{"formula": "LiCaAlF6", "sg": "P-31m", "xc": "WC", "remark": "doubtful: it includes the strain energy of another functional's geometry", "formation energy [eV per atom]": -3.2}
{"formula": "baddeleyite-type HfO2", "measured": "formation enthalpy -1145 kJ/mol (monoclinic)", "xc": "WC", "remark": "doubtful: it includes the strain energy of another functional's geometry", "formation energy [eV per atom]": -3.6}
{"formula": "TiTaSi2 (titanium tantalum silicide)", "sg": "Pmm2, orthorhombic", "xc": "TPSS", "remark": "doubtful: it includes the strain energy of another functional's geometry", "formation energy [eV per atom]": -0.4}
{"formula": "Cu2GeO4", "sg": "I-42m, tetragonal", "xc": "r2SCAN", "formation energy [eV per atom]": -1.1}
{"formula": "Cd2AsCl", "sg": "R3m", "xc": "r2SCAN", "remark": "doubtful: it includes the strain energy of another functional's geometry", "formation energy [eV per atom]": -0.5}
{"formula": "CdHgSn2S4 (cadmium mercury tin sulfide)", "sg": "P3m1, trigonal", "xc": "r2SCAN", "formation energy [eV per atom]": -0.3}
{"formula": "CuPt-ordered InGaP2", "sg": "R3m", "xc": "PET-OMAD-S (machine-learned potential)", "formation energy [eV per atom]": -0.3}
{"formula": "NiAs-type VP", "measured": "formation enthalpy -255.2 kJ/mol (298 K, relative to red phosphorus)", "xc": "RPBE", "remark": "doubtful: a missing or small moment may come from starting with too little spin, or none", "formation energy [eV per atom]": -0.8}